Simulation summary

According to LAK on r2SCAN geometries, an O atom (bonded to 2 Ga and 1 Zn; 3.25 Å from the defect) at an O vacancy holding one H (charge -1; as H on metal; the missing O was bonded to 1 In, 1 Ga and 1 Zn; nearest metals In at 1.6 Å, Zn at 1.9 Å, Ga at 2.1 Å, Ga at 3.1 Å and Ga at 3.3 Å) in amorphous phase of In-Ga-Zn-O with 1:2:1 cation stoichiometry (remark: such values missed their lab check; a learned potential made the glass; it may ionize in a larger cell; metals trap two of the electrons, and in HSE06 such forms are almost never as stable as charge +1; includes a lasting rearrangement of the glass) has a ¹⁷O quadrupole coupling constant (C_Q) of 4.84 MHz.